Computed values

Q: What does DFT-HSE06 give for triclinic KSn2Se2S2 in P1, no. 1?
A: The atomic volume is 32.2 Å³ per atom.

Q: What does PET-OMat-S (machine-learned potential) give for Au5Cu4Ga2 in C2/m?
A: The softest optical mode frequency at q = 0 (negative if unstable) is 32.03 cm-1.

Q: What does DFT-r2SCAN give for Zr2MoSi6 in C222?
A: The average DOS within approximately ±0.4 eV of the Fermi level is 0.264 states/eV per atom.

Task: estimate the DFT-PBEsol result for Zr substituting for Ta (site 1 of 2) in MnTa2S4Se2 in P3m1 (1 in 8) (remark: not the ground state).
Answer: average DOS within approximately ±0.4 eV of the Fermi level 0.604 states/eV per atom, spin polarization around the Fermi energy -1.97 %, net spin magnetization integrated over the cell 10.4 Bohr magnetons and largest on-site spin moment 3.139 Bohr magnetons

Q: What does MS1 give for BaSrZn2O4 in Amm2?
A: The average electron effective mass is 0.33 m0.

Task: estimate the vdW-DF3-opt2 result for tetragonal Nb5Ru3 intermetallic in P4/mmm, no. 123.
Answer: average DOS within approximately ±0.4 eV of the Fermi level 1.144 states/eV per atom

Q: What does r2SCAN+SOC give for the (100) face of tetragonal titanium tantalum niobium carbide (TiTa2NbC4) in I-4m2, no. 119 (6.6-Å-thick slab)?
A: The average DOS within approximately ±0.2 eV of the Fermi level is 0.306 states/eV per atom.

Task: estimate the HSE12 result for the (11-20) surface of NbRuGe in P-6m2 (6.4 Å film).
Answer: theoretical bandgap 0.00 eV

Q: What does HISS give for orthorhombic MgZrSc5Sn intermetallic in Amm2, no. 38?
A: The theoretical bandgap is 0.00 eV.

Q: What does r2SCAN+SOC give for a neutral vacant S site (VS) in hexagonal Y2TeS in P63/mmc, no. 194 (32-atom supercell, elemental reference states) (remark: doubtful: it includes the strain energy of another functional's geometry)?
A: The formation energy E_f is 5.24 eV.

Q: What does r2SCAN-L give for triclinic hafnium titanium nitride (Hf19TiN8) in P1, no. 1?
A: The average DOS within approximately ±0.4 eV of the Fermi level is 0.559 states/eV per atom.

Q: What does DFT-HSE06 give for tetragonal Sc2HfZr3Zn6 intermetallic in I4mm, no. 107?
A: The average DOS within approximately ±0.4 eV of the Fermi level is 0.492 states/eV per atom and the E_mix (ref. ScZr2Zn3 and ScHf2Zn3, both P4/mmm) is -0.646 meV atom⁻¹.

Q: What does MS-B86bl give for monoclinic titanium chromium nitride (Ti5CrN6) in C2/m, no. 12 (remark: not the ground state)?
A: The average DOS within approximately ±0.4 eV of the Fermi level is 0.391 states/eV per atom, the spin polarization around the Fermi energy is 0.97 % and the largest on-site spin moment is 2.353 Bohr magnetons.

Task: estimate the DFT-PBEsol result for monoclinic CoPd2Ni5 intermetallic in C2/m, no. 12.
Answer: atomic volume 11.7 Å³ per atom

Q: What does DFT-PBEsol give for MgHg2Te3 in Imm2?
A: The Debye temperature from elastic wave velocities is 144.9 K.

Task: estimate the DFT (LDA) result for tetragonal CrNi5 intermetallic in P4/mmm, no. 123.
Answer: average DOS within approximately ±0.2 eV of the Fermi level 2.075 states/eV per atom and largest on-site spin moment 0.000 Bohr magnetons